Calculated properties

interstitially incorporated O close to where an amorphous SiO2 film meets a single layer of MoS2, 0.1 Å into the monolayer MoS2 from interface 1, bonded to 1 S at charge 0, bonded to 1 S at charge -2
functional: HSE06+D3(BJ)
remark: one site in one model; one charge is only metastable; a charge may be bound only by the small cell; this method missed its lab check
0/-1 transition energy above the valence-band top of single-layer MoS2: 2.22 eV
(0/-1) CTL below the CBM of monolayer MoS2: -0.10 eV
E(0/-1) − EV, with EV of amorphous SiO2: 4.92 eV
thermodynamic transition level (0/-1), energy below the conduction band minimum of amorphous SiO2: 2.55 eV

Mo_Al near the a-Al2O3/monolayer MoS2 interface, 2.3 Å deep in the a-Al2O3 layer measured from interface 1, bonded to 4 O
functional: HISS
remark: one site in one model; includes a wider rearrangement of the stack; not converged with the cell's size; the same calculation in HSE06 missed its lab check
+3/+2 transition energy above the valence-band top of single-layer MoS2: 0.35 eV
+2/+1 transition energy above the valence-band top of single-layer MoS2: 0.90 eV